Calculated properties

1. pristine tungsten (110) substrate, C atom (bonded to H and 2 C, and to 2 W of the surface) of intact adsorbed Ru(EtCp)2, areal coverage of 0.88 per square nanometer: r²SCAN ΔSCF on r²SCAN+rVV10 geometries (remark: its lab check passed, but had no case like this; partly dissociated, with a bond stretched by over 18%) Fermi-referenced C 1s XPS binding energy calibrated to a single measured peak 284.76 eV
2. ionizing electron–Si(OH)4 collision producing Si(OH)3 + OH⁺ + 2e in the gas phase: ωB97M-V//ωB97X-D3(BJ) (remark: not checked against measurements) thermochemical onset at 0 K 18.88 eV
3. V_O near the a-Al2O3/β-Ga2O3(-201) interface, a-Al2O3 side, 2.6 Å from interface 2, site with 3 Al nearest neighbors: HISS (remark: one site in one model; shallow levels aren't counted; includes a wider rearrangement of the stack; a lower structure may be missing) stable charge with the Fermi level at the VBM of β-Ga2O3 2 e, stable charge with the Fermi level at the CBM of β-Ga2O3 0.00 e
4. β-Ga2O3 (C2/m), point defect Ta_Ga, Ga site (6 × O, 1.94–2.07 Å), q = +2: DFT (r2SCAN) (remark: such values missed their lab check) initial-state O 1s core-level shift (CLS) in binding energy vs. pristine bulk, mean over 2 atoms 1.9 Å from the defect centre 1.70 eV, initial-state ΔEB(O 1s), defective minus perfect crystal, for a single atom 2.0 Å from the defect centre (lower signed value of 2 site types there) 1.07 eV, initial-state ΔEB(O 1s) w.r.t. perfect crystal (one atom at r = 2.0 Å from defect center, higher-valued of 2 site types at this r) 1.57 eV, initial-state O 1s core-level shift (CLS) in binding energy vs. pristine bulk, mean over 2 atoms 2.1 Å from the defect centre 1.09 eV, initial-state ΔBE(O 1s) vs. defect-free crystal (single atom at r = 3.3 Å from defect center) 0.80 eV
5. organosilicate glass (SiCOH) with CH3/Si = 1/3 (Si30C10O55H30 model), reaction Si-CH3 + H2O → Si-OH + CH4 of one molecule with one Si-CH3 bond, reaction at the bond whose TS lies lowest of those examined: r²SCAN on r²SCAN+rVV10 geometries (remark: barely checked against measurements; the glass is a bond-switching model; probably about 0.2 eV too low, to judge by coupled cluster on molecules) activation energy relative to the molecule's lowest-energy state next to the bond 1.81 eV
6. a-InGaZnO4 (cooling rate 3 K/ps), O atom (bonded to 2 In, 1 Ga and 1 Zn; 3.08 Å from the defect) at an O vacancy holding two H (charge 0; as two H on metals; the missing O was bonded to 1 In, 1 Ga and 2 Zn; nearest metals Ga at 1.9 Å, Zn at 2.2 Å, In at 2.4 Å, Zn at 2.5 Å and Ga at 3.5 Å): HSE06 on r²SCAN geometries (remark: such values missed their lab check; a learned potential made the glass) ¹⁷O quadrupole coupling constant (C_Q) -2.51 MHz
7. Ge(100)-(2×1), with one Cl on each dimer atom, etch step (*Ge)2GeCl2 + HCl(g) → (*Ge)GeCl3 + *GeH (HCl breaking the Ge-Ge back bond; once the site has reacted with 1 Cl2), 1.28 nm² cell: HSE06-D3(BJ)//r²SCAN+rVV10 with a ωB97M-V cluster correction (remark: not checked against measurements; includes the strain of a crowded layer) E_ads before reaction (negative = bound) -0.15 eV, reaction energy from the separated reactants to the product -0.60 eV
8. In-Ga-Zn oxide (amorphous, 2:1:1 metal atomic ratio), Zn atom (neighbours O at 1.93, 2.00, 2.00, 2.10 and 2.28 Å; nearest metal In at 3.02 Å), defect-free, melt-quenched sample 3: DFT (r2SCAN) (remark: not checked against measurements; a learned potential made the glass) initial-state chemical shift of the Zn 1s binding energy from its mean in the defect-free film -0.27 eV
9. aqueous cleavage of the Si-N bond of SiH-NH at a corner of the cage Si4(NH)6, whose other corners bear H (a cluster model of silicon nitride) by acid hydrolysis with H3O⁺, with 3 extra explicit water molecules and 1 M etchant, via an associative route: PBE0-D3(BJ)/SMD//B3LYP-D4 (remark: this method missed its lab check; the change with temperature is unreliable; rough, as its top isn't a saddle; ωB97M-V's Si-N barriers are far below those from measured etch rates) log10 of the Eyring rate constant per bond (s⁻¹) at 80 °C and 1 M etchant 11.1, log10 of the Eyring rate constant per bond (s⁻¹) at 160 °C and 1 M etchant 11.0
10. C (Fd-3m), Ge on C's site next to O on C's site, in its lowest form at each charge: hybrid DFT (HSE06) charge-state transition level (0/-) referenced to the VBM 3.78 eV, pressure coefficient of ε(0/-1) − EV 10 meV/GPa, pressure coefficient of the (0/-1) transition level relative to the conduction band, as depth below the CBM -5 meV/GPa
11. substrate-free ZrO2 film 10 cation layers thick, cut parallel to the (101) plane of the tetragonal P42/nmc crystal, Miller indices referred to a 3.6 × 3.6 × 5.2 Å cell, clean surface: one-shot HSE06 on r²SCAN+rVV10 orbitals and geometries (remark: this method missed its lab check; the k-mesh can miss a band edge) average bulk-referenced IP of the two surfaces 8.27 eV
12. GaN, (F_i + Mg_Ga) complex, ground-state structure at each charge state q: hybrid DFT (HSE06) (remark: not checked against measurements) relaxation volume at charge -2, Fermi level at the top of the valence band 11.7 Å^3, V_rel (q = -2, EF = CBM) -0.5 Å^3, strain derivative of the defect formation energy, dE_f/dε, for biaxial tension in the (001) plane, q = -2, EF at the VBM -175 meV/%, lowest slope of formation energy vs. tensile strain among defect orientations, uniaxial stress along [100], charge -2, Fermi level at the valence band maximum -65 meV/%, maximum strain derivative of the defect formation energy over orientations, uniaxial tension along [100], charge state -2, Fermi level at the VBM -57 meV/%
13. the second transition state in the aqueous cleavage of the Si-O bond of SiF3-OSiH3 (a cluster model of SiO2) by water (helped by NH3), 3 further explicit waters, etchant at 1 mol/L, associative path; at this point: 2 H transfers: B3LYP-D4/C-PCM interatomic distance r(Si-O) for the bond to the departing group 1.650 Å, absolute value of the imaginary frequency 445 cm-1
14. Si(100)-(2×1), with one H on each dimer atom, surface Si atom (bonded to H and 3 Si; 1.3 Å below the adsorbate-free surface's top heavy atom) beside reacted NF3 (split into FN (on Si) and 2 × F (on Si)), coverage 0.85 per nm²: r²SCAN on r²SCAN+rVV10 geometries (remark: other products may be lower) Si Bader charge (ground state) 0.59 e, Bader charge of Si with the core hole (hole charge included) -0.82 e
15. aqueous conversion of [Mg(HO2)(H2O)5]⁺ (octahedral, singlet, ligand bound by 1 O, protonated at O) to [Mg(HO2)(H2O)4]⁺ (octahedral, singlet, ligand bound by 1 O and 1 OH, protonated at coordinated O), balanced by liquid water; ligand, in any protonation state: peroxide: r²SCAN-D4/SMD//B3LYP-D4 with no outer waters (remark: not checked against measurements) standard Gibbs free energy change at 25 °C 3.7 kJ mol⁻¹
16. zinc blende GaN with Ti on 12.5% of the cation sites and compensating vacancies on 4.17% of the cation sites, stress-free, one quasi-random Ga40Ti6N48 cell: DFT (r2SCAN) (remark: not checked against measurements) total energy relative to the wurtzite structure 37.7 meV per formula unit
17. Si0.5Ge0.5(100)(2×1) with two H per dimer (one on each atom), etch step (*Ge)(*GeH)(*Si)SiH + H2O(g) → (*Ge)(*GeH)SiH(OH) + *SiH (H2O breaking the Si-Si back bond), scission of the 2.36 Å bond at the Si center initially coordinated by one H (1.49 Å), one Si (2.36 Å) and two Ge (2.40, 2.45 Å), 1.22 nm² cell: r²SCAN+rVV10 (remark: one random arrangement of the alloy) length of the newly formed Si–O bond in the product 1.66 Å, length of the newly formed Si–H bond in the product 1.49 Å
18. Lu-doped wurtzite GaN with Lu on 50% of cation sites, fully relaxed, single Ga24Lu24N48 SQS: DFT (r2SCAN) (remark: not checked against measurements) open-circuit LA velocity along c, vL^D 5.02 km/s
19. CaTiO3 (perovskite, 8 f.u. cell, 7 Sn in place of Ti), single quasirandom atomic arrangement, relaxed to σij = 0: DFT (LDA) (remark: not checked against measurements) energy measured from the phase-separated perovskites 0.125 CaTiO3 + 0.875 CaSnO3 22.3 meV per formula unit
20. beryllium- and oxygen-doped cubic rocksalt AlN (4.17% of cation sites and 4.17% of anion sites, respectively), fully relaxed, single Al46Be2N46O2 SQS: DFT (PBEsol) (remark: not checked against measurements) cell length a 4.038 Å
21. interstitial H near the a-Al2O3/a-InGa3Zn2O8 interface, depth of 1.5 Å in amorphous InGa3Zn2O8 from interface 2, 1 O neighbor(s) in charge state +1, 1 Al and 1 Zn neighbor(s) in charge state -1, EF = E_VBM of a-InGa3Zn2O8, referenced to molecular H2: HISS (remark: one site in one model; not checked against measurements) E_f (q = +1) -3.89 eV, E_f (q = -1) 4.82 eV
22. surface step NH3* + I* → NH2* + HI* on the Al/Co-terminated (110) face of CoAl: rev-vdW-DF2 (remark: this method missed its lab check) activation energy Ea (reference: reactants adsorbed separately) 1.97 eV
23. O_N–V_Al complex at the 180° domain wall parallel to (11-20) in wz-AlN, inversion domain boundary of armchair type, boundary area per complex 107 Å², charge state -2, constituents at (0.333, 0.667, 0) and (-0.333, 0.333, 0) in the nonpolar reference structure, boundary forced to stay flat as it advances: LDA on r²SCAN+rVV10 geometries (remark: not checked against measurements; uncorrected for its images' field, which can attract the wall) maximum cumulative energy rise as the domain wall passes the defect, easier direction 2.388 eV, ΔE_barrier for the DW to pass the defect, overall, harder direction 2.461 eV
24. CHCHCH adsorbed on Ni/Si-terminated NiSi(111): rev-vdW-DF2 (remark: this method missed its lab check) formation energy referenced to gas-phase CH4 and H2 2.45 eV